r2SCAN+U run on NaCoInF6 (#163) finished: bulk modulus = 45 GPa
DFT-r2SCAN run on La2PdO4 (Cmce) finished: convex hull distance ΔE_hull = 24 meV/atom, crystal binding energy relative to isolated atoms = 6.17 eV atom⁻¹, mass density = 7.04 g cm⁻³ [measured: La2PdO4 (I4/mmm): density = 7.177 g/cm³ (powder, X-ray)]
r2SCAN+U run on Pb2TiVO6 (I4mm) finished: ΔH_f = -2.31 eV atom⁻¹
DFT-HSE06 run on Fr2KCu2Cl6 (C2/m) finished: computed band-gap energy = 0.20 eV
DFT-r2SCAN run on Ti5Sn3O (#193) finished: unscreened plasma frequency = 2.36 eV, root mean square (RMS) electron velocity on the Fermi surface = 2.48 ×10⁵ m/s, product of resistivity and mean free path = 23.5 ×10⁻¹⁶ Ω m², ħω_p,min = 1.69 eV, largest intraband plasma frequency = 3.32 eV, figure of merit ρλ along the optimal transport axis = 13.6 ×10⁻¹⁶ Ω m²
DFT-r2SCAN run on Na4P4O8N4H4·2H2O (#15) finished: shortest O–H bond length = 0.97 Å, shortest N–H bond length = 1.02 Å, shortest P–O bond length = 1.50 Å, shortest Na–O bond length = 2.29 Å
DFT-r2SCAN run on FeNi12As3 (#123) finished: ⟨V_Bader⟩(Fe) = 10.1 Å3, ⟨V_Bader⟩(Ni) = 10.5 Å3, ⟨V_Bader⟩(As) = 14.1 Å3
DFT-r2SCAN run on Y3MgAg3In2 (Amm2) finished: shortest Mg–Ag bond length = 2.76 Å, shortest Ag–In bond length = 2.84 Å, shortest Y–Ag bond length = 3.08 Å